Compound, Space group, Functional, Mean atomic volume [A^3/atom]
Li2MgSnS4, #14, r2SCAN, 23.0